Calculated properties

When the reaction Ru(cymene)(chd)(g) + 21/2 CH3OH(g) → Ru(s) + 21/2 CO(g) + 16 CH4(g) (chd: 1,3-cyclohexadiene, cymene: p-cymene) is calculated with CCSD(T) with measured sublimation enthalpies, the ΔH$_r$ at 298 K is -3.93 eV.

When the H-decorated V_O near the interface between Al$_2$O$_3$ and GaN(0001) (Ga-face (0001) GaN/a-Al$_2$O$_3$ interface 1, 1.1 Å into the Al$_2$O$_3$) is calculated with r²SCAN (remark: one site in one model; a metastable level in HSE06; the passivant doesn't stay bonded at the defect; includes a wider rearrangement of the stack; the same calculation in HSE06 missed its lab check), the defect transition level (+3/+2) above E$_V$ of GaN is 1.69 eV.

We ran LAK ΔSCF on r2SCAN geometries on an O atom (neighbours Ga at 1.84 Å (which has 4 O), Ga at 2.06 Å (5 O), In at 2.08 Å (4 O)) in amorphous In-Ga-Zn oxide (In:Ga:Zn = 2:3:1) (defect-free, quenched sample 7) (remark: not checked against measurements; a learned potential made the glass) and found that its O 1s chemical shift in binding energy, referenced to the average of all O sites in the defect-free film is -0.07 eV.

When the band of the symmetric Si-C stretch of CH3 bonded to Si (one mode per cell) at the reacting site after the step SiMe3(NMe2) → SiMe3* + NMe2* on bare h-La$_2$O$_3$(0001) (supercell cross-section 1.2 nm²) is calculated with rev-vdW-DF2 (remark: such values missed their lab check in r2SCAN+rVV10; the product may have lower forms), the harmonic vibrational wavenumber ν̃ is 595 cm^-1.

When Ti on Hf's site next to a vacancy of O in HfSiO4 (I41/amd) (in its lowest form at each charge) is calculated with DD-r2SCAN (remark: not checked against measurements), the relaxation volume (charge state +1, electron reservoir at the VBM) is -0.3 Å^3 and the V$_{rel}$ (q = +1, E$_F$ = CBM) is 3.6 Å^3.

When the reaction O-H* + BCl3 + MeNH2 → O-BCl2* + MeNH2·HCl (first ligand exchange) on SiO$_2$(101) (α-cristobalite, 4.9 single silanols/nm²) (slab area 1.63 nm² per cell) is calculated with rev-vdW-DF2//r2SCAN+rVV10 (remark: not checked against measurements), the E$_{ads}$ of both molecules co-adsorbed before reaction, negative when bound is -2.15 eV, the reaction energy with reactants and products at infinite separation is -1.14 eV, the reaction energy ΔE from non-interacting reactants to adsorbed products, desorption not included is -2.45 eV and the E$_{des}$ of the gas-phase product is 1.31 eV.

We ran r2SCAN+rVV10 on the etch step PF3(g) → F (on 1 Si) + PF2 (on 1 N and 1 Si) (PF3 breaking its P-F bond) on clean (0001) face of beta-Si$_3$N$_4$ (supercell cross-section 1.50 nm²) (remark: not checked against measurements; the surface is metastable, as it has a lower form) and found that its reaction energy ΔE$_r$ (product relative to isolated reactants) is -4.72 eV.

We ran r2SCAN+rVV10 on the reaction O-H* + ZnCl2 → O-ZnCl* + HCl (first ligand exchange) on hydroxylated monoclinic HfO$_2$(-111) surface bearing 2.3 terminal OH and 2.3 bridging OH per nm² (slab area 1.31 nm² per cell) (remark: this method missed its lab check on barriers; the path ends above the lowest product, and the step's own rise may be far lower) and found that its effective barrier with desorption included (largest climb from any state to a later one along the reaction path) is 2.94 eV.

When a kink in a ledge lying along [011] on the (100) surface plane of aluminum (Al) (#225) (kinked (11 -2 1) surface without reconstruction, kink separation 8.5 Å, terraces of width 10.4 Å, 6-coordinate aluminum atom counting bonds up to 3.41 Å) is calculated with GGA-PBEsol, the outward displacement from the bulk position normal to the vicinal surface is -0.15 angstrom and the average bond length change relative to bulk is -2.7 %.

We ran r²SCAN on bcc Mo Σ5 (001) twist grain boundary containing Si (solute swapped for a Mo atom 0.4 Å from the plane of the boundary, one per 0.99 nm² of boundary area) (remark: this method missed its lab check) and found that its ΔE$_{seg}$ (bulk Mo substitutional reference, negative = exothermic segregation) is -0.97 eV.

We ran GGA-PBEsol on a bromine-on-arsenic substitution in zinc-blende indium arsenide (#216) (charge state +2) (remark: the host's gap nearly or wholly closes in this functional) and found that its onsite force constant Φ$_{ii}$ of the bromine atom along any direction is 2.0 eV/Å².

We ran HSE on an yttrium-on-aluminum substitution complexed with a calcium-on-aluminum substitution in alpha-alumina (charge 0, spin 1/2, about C1 symmetry, nucleus: O with 3 Al at 1.87 to 1.98 Å and 1 Ca at 2.47 Å, with the most spin) and found that its ¹⁷O A-tensor eigenvalue of smallest magnitude is 50.4 MHz, its ¹⁷O HFC principal value A$_{ii}$ (second largest in magnitude) is 50.7 MHz, its largest-magnitude principal value of the ¹⁷O hyperfine tensor is -249 MHz and its core correction A$_{1c}$ to the ¹⁷O Fermi-contact hyperfine coupling is 84.4 MHz.